Calculated properties

* aqueous cleavage of the Si-H bond of Si(SiH3)3-H (a cluster model of silicon) by HF2⁻ with NH4⁺, 3 further explicit waters, etchant at 1 mol/L, its parts already together, associative path: ωB97M-V/SMD//B3LYP-D4 (remark: this method missed its lab check) activation free energy at 25 °C (largest rise from the reactants or any earlier minimum) 88.8 kJ mol⁻¹, log10 of the per-bond transition state theory rate in s⁻¹ at 25 °C with 1 M preformed etchant complex -2.8
* wurtzite GaN, Re_Ga, in its lowest form at each charge: DD-r2SCAN (remark: not checked against measurements) lowest principal value of the force dipole tensor at defect charge q = 0 (positive when it dilates the crystal) 2.8 eV, intermediate principal elastic dipole component, charge 0 (sign convention: positive = expansive) 7.2 eV, largest principal value of the elastic dipole tensor in charge state 0 (positive for lattice expansion) 7.2 eV